| Compound | System | Theory | Remark | Eth (thermochemical, 0 K) [eV] |
|---|---|---|---|---|
| dissociative electron capture by gaseous GaF2(NH2) to form the GaF2⁻ anion and neutral NH2 | - | ωB97M-V//ωB97X-D3(BJ) | not checked against measurements | 0.76 |
| the gas-phase dissociative electron attachment e⁻ + MoMeCl3 → MoCl3 + CH3⁻ | - | r²SCAN-D4//ωB97X-D3(BJ) | not checked against measurements | 2.43 |
| gas-phase dissociative electron attachment e⁻ + AlH(NEtMe2) → Al(NEtMe2) + H⁻ | - | ωB97M-V//ωB97X-D3(BJ) | not checked against measurements | 2.46 |
| the gas-phase dissociative ionization e⁻ + NbOCl → NbCl + O⁺ + 2 e⁻ | - | B2GP-PLYP-D3(BJ)//ωB97X-D3(BJ) | not checked against measurements | 21.37 |
| gas-phase electron-impact dissociative ionization GeF2(OH) + e⁻ → F⁺ + GeF(OH) + 2e⁻ | - | B2GP-PLYP-D3(BJ)//ωB97X-D3(BJ) | not checked against measurements | 20.31 |
| gas-phase dissociative ionization e⁻ + GeMe(CF3) → Ge(CF3)⁺ (rearranged) + CH3 + 2 e⁻ | - | CCSD(T)//ωB97X-D3(BJ) | not checked against measurements | 10.12 |
| electron-impact polar dissociation of W(PH3) gas to W⁻ + PH3⁺ | - | r²SCAN-D4//ωB97X-D3(BJ) | not checked against measurements; includes a large, rough spin-orbit shift; a ground state's spin is unsure; the neutral has a lower form | 9.55 |
| gas-phase dissociative ionization e⁻ + GaMe(SH) → Ga(SH) + CH3⁺ + 2 e⁻ | - | CCSD(T)//ωB97X-D3(BJ) | not checked against measurements | 10.92 |
| dissociative electron capture by gaseous SnCl2(NH3) to form the SnCl2⁻ anion and neutral NH3 | - | ωB97M-V//ωB97X-D3(BJ) | not checked against measurements | -0.69 |
| the gas-phase dissociative ionization e⁻ + CoCp(CO)(N2) → Co(CO)(N2) + Cp⁺ + 2 e⁻ | - | B2GP-PLYP-D3(BJ)//ωB97X-D3(BJ) | not checked against measurements; a ground state's spin is unsure; spin-contaminated | 11.40 |
| the gas-phase dissociative electron attachment e⁻ + HfF(NMe2) → Hf(NMe2) + F⁻ | - | B2GP-PLYP-D3(BJ)//ωB97X-D3(BJ) | not checked against measurements | 3.51 |
| gas-phase dissociative electron attachment e⁻ + nPrCOOH → CH3CH2CH2CO2 + H⁻ | parent molecule: butyric acid | ωB97M-V//ωB97X-D3(BJ) | not checked against measurements | 3.93 |
| gas-phase dissociative ionization e⁻ + AlH2(NEt2) → AlH2⁺ + NEt2 + 2 e⁻ | - | CCSD(T)//ωB97X-D3(BJ) | not checked against measurements | 11.18 |
| the gas-phase dissociative ionization e⁻ + SiF3O → SiOF2⁺ + F + 2 e⁻ | - | r²SCAN-D4//ωB97X-D3(BJ) | not checked against measurements | 15.78 |
| gas-phase dissociative ionization e⁻ + TiCl3(OSiMe3) → TiCl2(OSiMe3) + Cl⁺ + 2 e⁻ | - | r²SCAN-D4//ωB97X-D3(BJ) | not checked against measurements | 17.32 |
| the gas-phase dissociative electron attachment e⁻ + SiMeI3 → SiI3⁻ + CH3 | - | PBE0-D3(BJ)//ωB97X-D3(BJ) | not checked against measurements | 0.36 |